aluminum (Fm-3m), Hf on Al's site at the 1/2⟨110⟩ 60° dislocation, Burgers vector 1/2⟨110⟩, line along ⟨110⟩, glide plane (111), one defect per 8.5 Å of line / DFT (PBEsol) / distance from Hf to its nearest atom (in the bulk) 2.85 Å / Löwdin charge of Hf (in the bulk) -0.04 e